Calculated properties

According to r2SCAN, Ag5Au6Ga [No. 65] has an ε_2 at 0.5 eV excluding the intraband (Drude) term of 124, an ε_2 at 0.75 eV excluding the intraband (Drude) term of 51, an ε_2 at 1 eV excluding the intraband (Drude) term of 25, an ε_2 at 1.25 eV excluding the intraband (Drude) term of 13, an ε_2 at 1.5 eV excluding the intraband (Drude) term of 7.8 and an ε_2 at 2 eV excluding the intraband (Drude) term of 4.1.

According to r2SCAN, Ti6MoCo [I4/mmm] has a ΔE_f of -0.07 eV atom⁻¹.

According to r2SCAN, Y5Pt3 [No. 193] has an unscreened Drude plasma frequency ħω_p of 2.50 eV, a lowest unscreened intraband plasma energy over electric-field directions of 2.02 eV, an energy of the lowest plasmon mode of 11.50 eV, a localised surface plasmon Q factor (−ε_1/ε_2) for 633 nm light of 0.32, an opaque-surface solar absorptance α_sol of 41 % and a visible transmittance T_vis at a film thickness of 10 nm of 28 %.

At the r2SCAN level, Sc5Rh6Ga [No. 71] shows an EFG tensor eigenvalue V_zz for Ga of -0.61 ×10²¹ V/m², a η_Q(Ga) of 0.54, a magnitude of e²qQ/h at the Ga site of 2.50 MHz and a highest Ga NQR frequency of 1.31 MHz.